DFT results

Crystal, Space group, Theory, ΔHf [eV/atom]
C5H11CuN3O3, #2, r²SCAN+rVV10, -0.32